Computed values

## the aqueous cleavage of the Si-O bond of SiF3-OSiH3 (a cluster model of SiO2) by OH⁻ with N(CH3)4⁺, 3 further explicit waters, etchant at 1 mol/L, its parts already together, associative path
r²SCAN-D4/SMD//B3LYP-D4 results
remark: this method missed its lab check; the change with temperature is unreliable
log10 of the Eyring rate per bond in s⁻¹ (80 °C, 1 mol/L of preassociated etchant): 3.6

## the aqueous cleavage of the Si-O bond of Si(OSiH3)2(CH3)-OSiH3 (a cluster model of a low-k organosilicate) by HF with H3O⁺, 3 further explicit waters, etchant at 1 mol/L, its parts already together, direct path with no adduct
r²SCAN-D4/SMD//B3LYP-D4 results
remark: this method missed its lab check; the change with temperature is unreliable
log10 of the Eyring rate per bond in s⁻¹ (80 °C, 1 mol/L of preassociated etchant): -1.0